Calculated properties

- cubic RuTe2, Te vacancy (V_Te): r²SCAN with HSE06 band edges no. of unpaired e⁻ (charge +2) 0.00, no. of unpaired e⁻ (charge +1) 1, no. of unpaired e⁻ (charge 0) 0.00
- tetragonal BaTiO3(100) surface (No. 99), BaO termination above TiO2, from the bulk band edges: HSE06 ionization energy 3.5 eV
- Ag3BO3 (No. 167), self-trapped hole: r²SCAN (remark: no self-trapped carrier was found) self-trapping energy EST 0.00 eV
- ZnxCd1−xTe (x = 0.75) (No. 186), random alloy: r²SCAN+rVV10 cell volume per atom 30 Å³ per atom